At the DFT (r2SCAN) level, Ba3GeO5 (space group R3m, No. 160) shows a r²SCAN bandgap excluding SOC of 3.16 eV. At the DFT (r2SCAN) level, C14H9ClN2O2 (space group P21) shows a r²SCAN bandgap excluding SOC of 3.07 eV.